{"formula": "tetragonal Cu3AgCa2P4", "sg": "P-4m2", "case": "substitutional Sb on the P site (site 3 of 3), 12.5% Sb", "xc": "r²SCAN", "D(E) averaged from about 0.4 eV below to about 0.4 eV above EF [states/eV per atom]": 0.343}
{"formula": "rhombohedral Pd3IrAs8", "sg": "R-3", "case": "substitutional Si on the As site (next to 1 As and 3 Pd), 1 in 16", "xc": "N12", "remark": "doubtful: it includes the strain energy of another functional's geometry", "energy of substitution [eV]": 0.43}
{"formula": "LiRhF6", "sg": "R-3", "case": "Fe substituting for Rh, 1 in 4", "xc": "vdW-DF", "D(E) averaged from about 0.4 eV below to about 0.4 eV above EF [states/eV per atom]": 0.417, "spin polarization near the Fermi level [%]": -84.17, "total spin moment ms of the cell [Bohr magnetons]": 9, "highest spin magnetic moment among all atomic sites [Bohr magnetons]": 2.294}
{"formula": "monoclinic Ag5Pt6", "sg": "C2/m", "xc": "GGA-PBEsol", "atomic volume [Å³/atom]": 15.6}
{"formula": "monoclinic Pt2HfS2Se4", "sg": "C2/m", "case": "2D slab, 1 layer", "xc": "HSE06+D3", "calculated bandgap [eV]": 1.67}
{"formula": "orthorhombic Cu3InO2(110) surface", "sg": "Cmce", "case": "9.2 Å film", "xc": "HSE", "remark": "doubtful: it includes the strain energy of another functional's geometry", "surface energy γ [J m-2]": 0.50}
{"formula": "chalcopyrite CdSiAs2", "sg": "I-42d", "xc": "r²SCAN", "lattice parameter a [Å]": 5.920, "unit-cell edge length c [Å]": 10.94, "lab value": "a = 5.884, c = 10.882 Å (chalcopyrite, 298 K)"}
{"formula": "monoclinic Ba4Si2Te7S", "sg": "Pm", "xc": "TASK", "effective mass of electrons [m₀]": 0.55}